First-principles data

1. 4H-SiC (space group P6₃mc) in which Sn replaces 2.78% of the Si atoms (1.3×10²¹ cm⁻³), periodic array of neutral dopants, site beside 4 C (hexagonal), at the undoped r2SCAN lattice, site symmetry 3m, no spin-orbit coupling: TASK on r2SCAN geometries (remark: not checked against measurements; another form is close in energy, and other methods may prefer it) scattering potential of the dopant for conduction electrons (product of cell volume and r.m.s. matrix element, wave vector change 0.79 Å⁻¹, 0.40 eV from the band edge) 8 eV Å³
2. P-4m2 Si<sub>3</sub>Ge doped with 1.5×10²¹ cm⁻³ Sb (12.5% of the Ge sites), ordered alloy, periodic array of neutral dopants, at the undoped r2SCAN lattice, no spin-orbit coupling: TASK on r2SCAN geometries (remark: not checked against measurements) scattering potential of the dopant for conduction electrons (product of cell volume and r.m.s. matrix element, wave vector change 1.14 Å⁻¹, 0.20 eV from the band edge) 67 eV Å³
3. Si<sub>3</sub>Ge (space group P-4m2) in which As replaces 2.08% of the Ge atoms (2.5×10²⁰ cm⁻³), ordered alloy, periodic array of neutral dopants, at the undoped r2SCAN lattice, no spin-orbit coupling: LAK on r2SCAN geometries (remark: not checked against measurements) scattering potential of the dopant for conduction electrons (product of cell volume and r.m.s. matrix element, wave vector change 0.38 Å⁻¹, 0.18 eV from the band edge) 81 eV Å³
4. GaAs (F-43m) with S on 3.12% of the As sites (6.9×10²⁰ cm⁻³), periodic array of neutral dopants, at the undoped r2SCAN lattice, no spin-orbit coupling: r²SCAN (remark: not checked against measurements) scattering potential of the dopant for conduction electrons (product of cell volume and r.m.s. matrix element, wave vector change 0.96 Å⁻¹, 0.42 eV from the band edge) 100 eV Å³